amorphous InGaZnO<sub>4</sub> cooled from the melt at 3 K/ps, In atom (neighbours O at 2.03, 2.10, 2.12 and 2.12 Å; nearest metal Zn at 3.00 Å; 2.5 Å from the defect) at an O vacancy with one H 4.1 Å away (charge 0; as H on metal; the missing O was bonded to 1 In, 1 Ga and 1 Zn; the metals nearest to the vacant site are In at 2.2 Å, Zn at 2.3 Å, In at 2.5 Å, Zn at 2.5 Å and Zn at 3.2 Å) / HSE06 on r2SCAN geometries (remark: a learned potential made the glass; the structure isn't a minimum in HSE06; it may ionize in a larger cell; this form is never the stable one in HSE06) / net s spin on the atom (in its PAW sphere) 0.023 electrons / net p spin on the atom (in its PAW sphere) 0.007 electrons / net d spin on the atom (in its PAW sphere) 0.002 electrons
Ga<sub>2</sub>O<sub>3</sub> (amorphous), Ga atom (neighbours O at 1.81, 1.87, 1.88 and 1.93 Å; nearest metal Ga at 2.99 Å; 4.33 Å from the defect) at an O vacancy holding one H (charge 0; as H on metal; the missing O was bonded to 3 Ga; nearest metals Ga at 1.5 Å, Ga at 1.7 Å, Ga at 2.7 Å, Ga at 2.8 Å and Ga at 3.4 Å) / LAK on r2SCAN geometries (remark: a learned potential made the glass; this form is never the stable one in HSE06) / net s spin on the atom (in its PAW sphere) 0.004 electrons / net p spin on the atom (in its PAW sphere) 0.004 electrons / net d spin on the atom (in its PAW sphere) 0.001 electrons
amorphous ternary oxide containing indium and zinc in a mole ratio of 1 to 3, O atom (neighbours Zn at 1.91 Å (which has 4 O), Zn at 1.96 Å (4 O), In at 2.07 Å (4 O); 4.51 Å from the defect) at an O vacancy holding one H (charge 0; as H on metal; the missing O was bonded to 2 In and 2 Zn; nearest metals In at 2.0 Å, Zn at 2.1 Å, Zn at 2.3 Å, In at 2.6 Å and Zn at 2.7 Å) / HSE06 on r2SCAN geometries (remark: a learned potential made the glass; it may ionize in a larger cell; this form is never the stable one in HSE06) / net s spin on the atom (in its PAW sphere) 0.007 electrons / net p spin on the atom (in its PAW sphere) 0.061 electrons
amorphous In-Ga-Zn-O (In:Ga:Zn = 2:3:1), Ga atom (neighbours O at 1.78, 1.85, 1.89 and 1.89 Å; nearest metal In at 3.09 Å; 2.41 Å from the defect) at an O vacancy (charge +1; the missing O was bonded to 1 In and 2 Ga; nearest metals In at 1.4 Å, Ga at 2.0 Å, Ga at 2.4 Å, In at 3.3 Å and Zn at 3.5 Å) / LAK on r2SCAN geometries (remark: a learned potential made the glass; this form is never the stable one in HSE06) / net s spin on the atom (in its PAW sphere) -0.001 electrons / net p spin on the atom (in its PAW sphere) -0.002 electrons / net d spin on the atom (in its PAW sphere) 0.000 electrons
amorphous In-Ga oxide (In:Ga = 1:2), Ga atom (neighbours O at 1.81, 1.84, 1.86 and 1.87 Å; nearest metal Ga at 2.93 Å; 7.22 Å from the defect) at an O vacancy holding one H (charge 0; as H on metal; the missing O was bonded to 4 Ga; nearest metals Ga at 1.7 Å, Ga at 2.0 Å, Ga at 2.1 Å, Ga at 2.1 Å and Ga at 3.3 Å) / r²SCAN (remark: a learned potential made the glass; this form is never the stable one in HSE06) / net s spin on the atom (in its PAW sphere) 0.003 electrons / net p spin on the atom (in its PAW sphere) 0.004 electrons / net d spin on the atom (in its PAW sphere) 0.001 electrons
amorphous In-Ga-Zn-O (In:Ga:Zn = 5:1:6), H atom (neighbours Zn at 1.60 Å (which has 3 O), Zn at 1.69 Å (4 O); nearest O at 2.27 and 2.57 Å) at an O vacancy with one H 2.4 Å away (charge 0; as H on metal; the missing O was bonded to 2 In and 2 Zn; the metals nearest to the vacant site are In at 1.8 Å, In at 2.0 Å, In at 2.5 Å, Zn at 2.5 Å and Zn at 2.8 Å) / HSE06 on r2SCAN geometries (remark: a learned potential made the glass; it may ionize in a larger cell; this form is never the stable one in HSE06) / net s spin on the atom (in its PAW sphere) 0.015 electrons
amorphous Ga-Zn oxide (Ga:Zn = 2:1), O atom (neighbours Ga at 1.84 Å (which has 4 O), Ga at 1.85 Å (3 O), Zn at 2.04 Å (4 O); 4.84 Å from the defect) at an O vacancy holding one H (charge 0; as H on metal; the missing O was bonded to 2 Ga and 1 Zn; nearest metals Ga at 1.6 Å, Zn at 1.8 Å, Ga at 3.0 Å, Zn at 3.3 Å and Ga at 3.4 Å) / r²SCAN (remark: a learned potential made the glass; this form is never the stable one in HSE06) / net s spin on the atom (in its PAW sphere) 0.005 electrons / net p spin on the atom (in its PAW sphere) 0.074 electrons
amorphous In-Zn oxide (In:Zn = 2:1), H atom (neighbours In at 1.90 Å (which has 3 O), In at 2.00 Å (5 O); nearest O at 2.80 and 2.85 Å) at an O vacancy holding one H (charge 0; as H on metal; the missing O was bonded to 3 In; nearest metals In at 1.8 Å, In at 2.3 Å, In at 2.3 Å, Zn at 3.1 Å and In at 3.5 Å) / LAK on r2SCAN geometries (remark: a learned potential made the glass; it may ionize in a larger cell; this form is never the stable one in HSE06) / net s spin on the atom (in its PAW sphere) 0.054 electrons
amorphous In-Ga-Zn-O (In:Ga:Zn = 3:1:1), O atom (neighbours In at 2.08 Å (which has 4 O), In at 2.21 Å (5 O), In at 2.32 Å (6 O), In at 2.34 Å (4 O); 3.19 Å from the defect) at an O vacancy holding one H (charge 0; as H on metal; the missing O was bonded to 1 In and 3 Zn; nearest metals Zn at 2.0 Å, Zn at 2.0 Å, In at 2.2 Å, Zn at 2.8 Å and In at 3.0 Å) / LAK on r2SCAN geometries (remark: a learned potential made the glass; it may ionize in a larger cell; this form is never the stable one in HSE06) / net s spin on the atom (in its PAW sphere) 0.014 electrons / net p spin on the atom (in its PAW sphere) 0.106 electrons
amorphous In-Zn oxide (In:Zn = 1:1), H atom (neighbours Zn at 1.64 Å (which has 3 O), In at 1.91 Å (4 O); nearest O at 2.90 and 2.96 Å) at an O vacancy holding one H (charge 0; as H on metal; the missing O was bonded to 1 In and 2 Zn; nearest metals Zn at 1.6 Å, In at 2.1 Å, Zn at 2.3 Å, In at 2.9 Å and Zn at 3.4 Å) / HSE06 on r2SCAN geometries (remark: a learned potential made the glass; this form is never the stable one in HSE06) / net s spin on the atom (in its PAW sphere) 0.010 electrons
amorphous In-Ga-Zn-O (In:Ga:Zn = 1:1:2), In atom (neighbours O at 2.02, 2.11, 2.20, 2.26 and 2.28 Å; nearest metal Zn at 2.96 Å; 2.24 Å from the defect) at an O vacancy with one H 2.1 Å away (charge 0; as H on metal; the missing O was bonded to 1 In, 1 Ga and 2 Zn; the metals nearest to the vacant site are Zn at 1.6 Å, Zn at 1.9 Å, In at 2.2 Å, Ga at 3.0 Å and Ga at 3.5 Å) / HSE06 on r2SCAN geometries (remark: a learned potential made the glass; it may ionize in a larger cell; this form is never the stable one in HSE06) / net s spin on the atom (in its PAW sphere) 0.008 electrons / net p spin on the atom (in its PAW sphere) 0.011 electrons / net d spin on the atom (in its PAW sphere) 0.007 electrons
amorphous In-Ga-Zn-O (In:Ga:Zn = 1:2:1), O atom (neighbours Ga at 1.89 Å (which has 4 O), In at 2.23 Å (4 O), In at 2.26 Å (5 O), In at 2.46 Å (5 O); 3.45 Å from the defect) at an O vacancy holding one H (charge 0; as H on metal; the missing O was bonded to 2 In and 1 Ga; nearest metals Ga at 2.0 Å, In at 2.1 Å, In at 2.2 Å, In at 3.2 Å and Zn at 3.3 Å) / HSE06 on r2SCAN geometries (remark: a learned potential made the glass; it may ionize in a larger cell; this form is never the stable one in HSE06) / net s spin on the atom (in its PAW sphere) 0.021 electrons / net p spin on the atom (in its PAW sphere) 0.078 electrons
amorphous ternary oxide containing indium and gallium in a mole ratio of 1 to 5, Ga atom (neighbours O at 1.89, 1.91, 1.93, 1.99 and 2.09 Å; nearest metal Ga at 2.94 Å; 4.52 Å from the defect) at an O vacancy holding one H (charge 0; as H on metal; the missing O was bonded to 3 Ga; nearest metals Ga at 1.8 Å, Ga at 2.1 Å, Ga at 2.1 Å, In at 3.2 Å and Ga at 3.4 Å) / r²SCAN (remark: a learned potential made the glass; it may ionize in a larger cell; this form is never the stable one in HSE06) / net s spin on the atom (in its PAW sphere) 0.007 electrons / net p spin on the atom (in its PAW sphere) 0.005 electrons / net d spin on the atom (in its PAW sphere) 0.001 electrons
amorphous In-Ga-Zn-O (In:Ga:Zn = 1:3:6), Zn atom (neighbours O at 1.93, 2.07 and 2.17 Å; H at 1.59 Å; nearest metal Ga at 2.72 Å; 1.59 Å from the defect) at an O vacancy with one H 2.3 Å away (charge 0; as H on metal; the missing O was bonded to 1 Ga and 2 Zn; the metals nearest to the vacant site are Ga at 1.7 Å, Zn at 1.8 Å, Zn at 2.2 Å, Zn at 2.6 Å and Ga at 3.2 Å) / HSE06 on r2SCAN geometries (remark: a learned potential made the glass; this form is never the stable one in HSE06) / net s spin on the atom (in its PAW sphere) -0.004 electrons / net p spin on the atom (in its PAW sphere) 0.020 electrons / net d spin on the atom (in its PAW sphere) 0.026 electrons
amorphous In-Zn oxide (In:Zn = 1:2), In atom (neighbours O at 2.07, 2.15, 2.17, 2.17 and 2.24 Å; nearest metal Zn at 2.85 Å; 4.38 Å from the defect) at an O vacancy with one H 2.0 Å away (charge 0; as H on metal; the missing O was bonded to 2 In and 2 Zn; the metals nearest to the vacant site are Zn at 1.9 Å, In at 2.0 Å, In at 2.2 Å, Zn at 3.0 Å and Zn at 3.3 Å) / r²SCAN (remark: a learned potential made the glass; it may ionize in a larger cell; this form is never the stable one in HSE06) / net s spin on the atom (in its PAW sphere) 0.001 electrons / net p spin on the atom (in its PAW sphere) 0.000 electrons / net d spin on the atom (in its PAW sphere) 0.000 electrons
amorphous In-Ga-Zn-O (In:Ga:Zn = 1:4:1), In atom (neighbours O at 2.01, 2.05, 2.07 and 2.08 Å; nearest metal Ga at 3.16 Å; 3.41 Å from the defect) at an O vacancy holding one H (charge 0; as H on metal; the missing O was bonded to 3 Ga; nearest metals Ga at 1.8 Å, Ga at 2.1 Å, Ga at 2.3 Å, Zn at 2.8 Å and Ga at 3.1 Å) / r²SCAN (remark: a learned potential made the glass; this form is never the stable one in HSE06) / net s spin on the atom (in its PAW sphere) 0.004 electrons / net p spin on the atom (in its PAW sphere) 0.001 electrons / net d spin on the atom (in its PAW sphere) 0.000 electrons
amorphous ternary oxide containing gallium and zinc in a mole ratio of 1 to 5, Zn atom (neighbours O at 1.91, 1.96, 1.98 and 2.19 Å; nearest metal Zn at 2.87 Å; 4.74 Å from the defect) at an O vacancy holding one H (charge 0; as H on metal; the missing O was bonded to 1 Ga and 3 Zn; nearest metals Zn at 1.6 Å, Ga at 1.9 Å, Zn at 2.3 Å, Zn at 2.3 Å and Ga at 3.2 Å) / HSE06 on r2SCAN geometries (remark: a learned potential made the glass; it may ionize in a larger cell; this form is never the stable one in HSE06) / net s spin on the atom (in its PAW sphere) 0.003 electrons / net p spin on the atom (in its PAW sphere) 0.000 electrons / net d spin on the atom (in its PAW sphere) 0.002 electrons
amorphous In-Ga-Zn-O (In:Ga:Zn = 1:1:4), In atom (neighbours O at 2.06, 2.11, 2.13, 2.25, 2.29 and 2.62 Å; nearest metal Ga at 2.92 Å; 5.06 Å from the defect) at an O vacancy holding one H (charge 0; as H on metal; the missing O was bonded to 2 Ga and 2 Zn; nearest metals Ga at 1.8 Å, Zn at 1.8 Å, Zn at 2.5 Å, Ga at 2.6 Å and Zn at 3.3 Å) / r²SCAN (remark: a learned potential made the glass; it may ionize in a larger cell; this form is never the stable one in HSE06) / net s spin on the atom (in its PAW sphere) 0.003 electrons / net p spin on the atom (in its PAW sphere) 0.001 electrons / net d spin on the atom (in its PAW sphere) 0.000 electrons
amorphous In-Ga-Zn oxide (In:Ga:Zn = 4:2:3), O atom (neighbours Ga at 1.87 Å (which has 4 O), Ga at 1.88 Å (2 O), Zn at 1.98 Å (4 O); 2.81 Å from the defect) at an O vacancy with one H 2.8 Å away (charge 0; as H on metal; the missing O was bonded to 2 In and 1 Ga; the metals nearest to the vacant site are Ga at 1.8 Å, Ga at 2.3 Å, In at 2.4 Å, Zn at 2.5 Å and In at 2.9 Å) / LAK on r2SCAN geometries (remark: a learned potential made the glass; it may ionize in a larger cell; this form is never the stable one in HSE06) / net s spin on the atom (in its PAW sphere) 0.007 electrons / net p spin on the atom (in its PAW sphere) 0.048 electrons
amorphous In-Ga-Zn oxide (In:Ga:Zn = 1:3:2), In atom (neighbours O at 2.10, 2.19, 2.20 and 2.51 Å; nearest metal Zn at 2.97 Å; 2.39 Å from the defect) with the most spin in its sphere at an O vacancy holding one H (charge 0; as H on metal; the missing O was bonded to 1 In and 2 Ga; nearest metals Ga at 1.8 Å, Ga at 2.0 Å, In at 2.4 Å, Zn at 3.3 Å and In at 3.6 Å) / HSE06 on r2SCAN geometries (remark: a learned potential made the glass; this form is never the stable one in HSE06) / net s spin on the atom (in its PAW sphere) 0.233 electrons / net p spin on the atom (in its PAW sphere) 0.073 electrons / net d spin on the atom (in its PAW sphere) 0.009 electrons
amorphous ternary oxide containing gallium and zinc in a mole ratio of 5 to 1, H atom (neighbours Ga at 1.65 Å (which has 4 O), Ga at 1.95 Å (3 O); nearest O at 2.55 and 2.58 Å) at an O vacancy holding one H (charge 0; as H on metal; the missing O was bonded to 3 Ga; nearest metals Ga at 1.8 Å, Ga at 1.9 Å, Ga at 2.5 Å, Ga at 3.0 Å and Zn at 3.0 Å) / r²SCAN (remark: a learned potential made the glass; this form is never the stable one in HSE06) / net s spin on the atom (in its PAW sphere) 0.017 electrons
amorphous In-Ga-Zn-O (In:Ga:Zn = 3:1:2), Ga atom (neighbours O at 1.85, 1.86, 1.87 and 1.87 Å; nearest metal In at 3.03 Å; 4.89 Å from the defect) at an O vacancy holding one H (charge 0; as H on metal; the missing O was bonded to 2 In and 1 Ga; nearest metals Ga at 1.8 Å, In at 2.4 Å, In at 2.5 Å, Ga at 3.1 Å and Zn at 3.2 Å) / LAK on r2SCAN geometries (remark: a learned potential made the glass; it may ionize in a larger cell; this form is never the stable one in HSE06) / net s spin on the atom (in its PAW sphere) 0.005 electrons / net p spin on the atom (in its PAW sphere) 0.004 electrons / net d spin on the atom (in its PAW sphere) 0.001 electrons
amorphous ternary oxide containing gallium and zinc in a mole ratio of 1 to 2, O atom (neighbours Zn at 1.92 Å (which has 4 O), Zn at 1.97 Å (3 O), Zn at 1.99 Å (4 O), Zn at 2.01 Å (4 O); 3.24 Å from the defect) at an O vacancy holding one H (charge 0; as H on metal; the missing O was bonded to 1 Ga and 3 Zn; nearest metals Ga at 1.7 Å, Zn at 2.0 Å, Zn at 2.8 Å, Zn at 3.1 Å and Ga at 3.5 Å) / LAK on r2SCAN geometries (remark: a learned potential made the glass; the structure isn't a minimum in HSE06; it may ionize in a larger cell; this form is never the stable one in HSE06) / net s spin on the atom (in its PAW sphere) 0.007 electrons / net p spin on the atom (in its PAW sphere) 0.028 electrons
amorphous Ga-Zn oxide (Ga:Zn = 1:1), H atom (neighbours Zn at 1.58 Å (which has 3 O), Ga at 1.79 Å (4 O); nearest O at 2.34 and 2.59 Å) at an O vacancy holding one H (charge 0; as H on metal; the missing O was bonded to 1 Ga and 3 Zn; nearest metals Zn at 1.8 Å, Ga at 1.9 Å, Zn at 1.9 Å, Zn at 2.0 Å and Zn at 3.7 Å) / HSE06 on r2SCAN geometries (remark: a learned potential made the glass; it may ionize in a larger cell; this form is never the stable one in HSE06) / net s spin on the atom (in its PAW sphere) 0.022 electrons
amorphous ternary oxide containing indium and gallium in a mole ratio of 1 to 1, H atom (neighbours Ga at 1.61 Å (which has 3 O), In at 2.07 Å (5 O); nearest O at 2.57 and 2.65 Å) at an O vacancy holding one H (charge 0; as H on metal; the missing O was bonded to 1 In and 2 Ga; nearest metals Ga at 1.8 Å, In at 2.1 Å, Ga at 2.8 Å, In at 3.5 Å and Ga at 3.7 Å) / HSE06 on r2SCAN geometries (remark: a learned potential made the glass; it may ionize in a larger cell; this form is never the stable one in HSE06) / net s spin on the atom (in its PAW sphere) 0.005 electrons
amorphous In-Ga-Zn-O (In:Ga:Zn = 2:1:2), O atom (neighbours Ga at 1.84 Å (which has 4 O), In at 2.13 Å (4 O), In at 2.19 Å (6 O); 3.82 Å from the defect) at an O vacancy holding one H (charge 0; as H on metal; the missing O was bonded to 2 In and 1 Zn; nearest metals Zn at 1.8 Å, In at 2.2 Å, In at 2.3 Å, Zn at 2.9 Å and Ga at 3.5 Å) / LAK on r2SCAN geometries (remark: a learned potential made the glass; it may ionize in a larger cell; this form is never the stable one in HSE06) / net s spin on the atom (in its PAW sphere) 0.010 electrons / net p spin on the atom (in its PAW sphere) 0.064 electrons
amorphous In-Ga-Zn-O (In:Ga:Zn = 10:1:1), In atom (neighbours O at 2.09, 2.09 and 2.18 Å; H at 2.00 Å; nearest metal In at 2.98 Å; 1.88 Å from the defect) with the most spin in its sphere at an O vacancy holding one H (charge 0; as H on metal; the missing O was bonded to 4 In; nearest metals In at 1.9 Å, In at 2.0 Å, In at 2.5 Å, In at 2.9 Å and In at 4.1 Å) / HSE06 on r2SCAN geometries (remark: a learned potential made the glass; it may ionize in a larger cell; this form is never the stable one in HSE06) / net s spin on the atom (in its PAW sphere) 0.064 electrons / net p spin on the atom (in its PAW sphere) 0.059 electrons / net d spin on the atom (in its PAW sphere) 0.011 electrons
amorphous In-Zn oxide (In:Zn = 1:5), In atom (neighbours O at 2.13, 2.15, 2.17 and 2.32 Å; H at 2.22 Å; nearest metal Zn at 2.79 Å; 2.15 Å from the defect) with the most spin in its sphere at an O vacancy holding one H (charge 0; as H on metal; the missing O was bonded to 2 In and 1 Zn; nearest metals Zn at 2.0 Å, In at 2.1 Å, In at 2.6 Å, Zn at 2.8 Å and Zn at 3.0 Å) / LAK on r2SCAN geometries (remark: a learned potential made the glass; it may ionize in a larger cell; this form is never the stable one in HSE06) / net s spin on the atom (in its PAW sphere) 0.084 electrons / net p spin on the atom (in its PAW sphere) 0.070 electrons / net d spin on the atom (in its PAW sphere) 0.006 electrons
amorphous ternary oxide containing indium and gallium in a mole ratio of 2 to 1, In atom (neighbours O at 2.07, 2.11 and 2.14 Å; nearest metal Ga at 3.01 Å; 2.21 Å from the defect) with the most spin in its sphere at an O vacancy holding one H (charge 0; as H on metal; the missing O was bonded to 2 In and 2 Ga; nearest metals Ga at 1.9 Å, Ga at 2.1 Å, In at 2.2 Å, In at 2.6 Å and Ga at 3.4 Å) / LAK on r2SCAN geometries (remark: a learned potential made the glass; the structure isn't a minimum in HSE06; it may ionize in a larger cell; this form is never the stable one in HSE06) / net s spin on the atom (in its PAW sphere) 0.157 electrons / net p spin on the atom (in its PAW sphere) 0.082 electrons / net d spin on the atom (in its PAW sphere) 0.005 electrons
amorphous In-Ga-Zn oxide (In:Ga:Zn = 4:1:1), Zn atom (neighbours O at 1.88, 1.90 and 2.05 Å; nearest metal In at 2.90 Å; 1.92 Å from the defect) at an O vacancy with one H 3.5 Å away (charge 0; as H on metal; the missing O was bonded to 2 In, 1 Ga and 1 Zn; the metals nearest to the vacant site are Zn at 1.9 Å, In at 1.9 Å, Zn at 2.7 Å, In at 2.7 Å and In at 3.5 Å) / LAK on r2SCAN geometries (remark: a learned potential made the glass; it may ionize in a larger cell; this form is never the stable one in HSE06) / net s spin on the atom (in its PAW sphere) 0.050 electrons / net p spin on the atom (in its PAW sphere) 0.055 electrons / net d spin on the atom (in its PAW sphere) 0.007 electrons
amorphous In-Ga-Zn-O (In:Ga:Zn = 2:1:3), O atom (neighbours Zn at 1.85 Å (which has 3 O), Zn at 1.92 Å (4 O), In at 2.09 Å (5 O); 2.56 Å from the defect) at an O vacancy with one H 3.0 Å away (charge 0; as H on metal; the missing O was bonded to 2 In and 2 Zn; the metals nearest to the vacant site are In at 1.8 Å, Zn at 2.1 Å, Zn at 2.1 Å, Zn at 2.5 Å and Zn at 3.4 Å) / HSE06 on r2SCAN geometries (remark: a learned potential made the glass; the structure isn't a minimum in HSE06; this form is never the stable one in HSE06) / net s spin on the atom (in its PAW sphere) 0.005 electrons / net p spin on the atom (in its PAW sphere) 0.038 electrons